Simulation summary

Task: estimate the DFT-PBEsol result for tetragonal WOs2Ni (P4/mmm).
Answer: volume 13.5 Å³ per atom

Task: estimate the DFT (r2SCAN) result for orthorhombic Ca3SiO (Imma) (uniaxial [100] strain of +2%).
Answer: energy relative to the unstrained cell 3.050 meV/atom and uniaxial stress, positive in tension 2.433 GPa

Q: What does PBEsol+DMFT give for trigonal NiAl5 (P-3m1)?
A: The largest lasting moment of a d shell in the paramagnet is 0.041 μB, the largest instantaneous moment of a d shell is 0.959 μB and the mass enhancement of the quasiparticles is 1.064.

Task: estimate the PBEsol+DMFT result for orthorhombic Cu2ZnTiS2Se2 (Fmm2).
Answer: largest lasting moment of a d shell in the paramagnet 0.037 μB and largest instantaneous moment of a d shell 1.484 μB

Q: What does HSE06+D3 give for triclinic C10H5Cl2NO2 (P-1) (at 1 GPa)?
A: The longest distance from H to its first shell of neighbours is 1.084 Å and the change in volume is -7.532 %.

Task: estimate the DFT-PBEsol result for monoclinic NaIBr (Cm) (remark: doubtful).
Answer: hole mass (harmonic mean over directions) 0.257 m_e

Task: estimate the DFT (r2SCAN) result for tetragonal Pb2SnZnS4 (P4/mmm).
Answer: onset of strong absorption (10 per μm) 1.729 eV, reflectance at 589 nm 45.98 %, refractive index at 589 nm 4.840, extinction coefficient at 589 nm 1.317, refractive index at 193 nm 1.145 and extinction coefficient at 193 nm 1.819

Q: What does BEEF-vdW give for tetragonal CrGaAl2 (I4/mmm)?
A: The net moment is 0.00 μB per atom.

Q: What does hybrid DFT (HSE06) give for Au4Ag2Cd3 (C2/m) (-2.4% biaxial strain in the (010) plane) (remark: doubtful: the k-mesh, or the interpolation on it, may be too coarse)?
A: The volume is 18.6 Å³ per atom.

Task: estimate the PET-OMat-S (machine-learned potential) result for KRbCd2Sb2Cl12 (C2).
Answer: bulk modulus 13 GPa

Task: estimate the HSE06+D3 result for triclinic C18H10Cl2O2Se2 (P-1) (at 4 GPa).
Answer: computed smallest direct gap 1.637 eV

Task: estimate the r²SCAN+rVV10 result for T-phase BiFeO3 (uniaxial ε_[110] = +2.4%, ε⊥ = 0).
Answer: mean distance to the nearest neighbour 1.991 Å, shortest distance from Fe to its first shell of neighbours 1.831 Å and longest distance from Fe to its first shell of neighbours 1.989 Å

Task: estimate the DFT-PBEsol result for orthorhombic Cs2PbTe2 (Ibam) (+1.2% isotropic strain within the (001) plane) (remark: doubtful).
Answer: hole mass (harmonic mean over directions) 0.904 m_e

Task: estimate the DFT-PBEsol result for tetragonal BaIn (I4/mmm).
Answer: density of states within about 0.4 eV of the Fermi level 0.735 states/eV per atom and energy relative to the P-1 structure -9.40 meV/atom

Q: What does DFT (r2SCAN) give for Co2B (I4/mcm) (no spin)?
A: The density of states within about 0.4 eV of the Fermi level is 1.537 states/eV per atom and the energy relative to the ferromagnetic start is 245.9 meV per Co atom.

Task: estimate the DFT (r2SCAN) result for BaSrTi2O6 (P4/mmm) (+1.6% biaxial strain in the (001) plane, other dimensions held).
Answer: computed band gap 2.12 eV
In the lab, Ba0.5Sr0.5TiO3 (alloy, Pm-3m) shows an optical gap of 3.2 eV (film, spin-coated at 8000 rpm on Si, annealed at 850 C, Tauc plot from reflectance).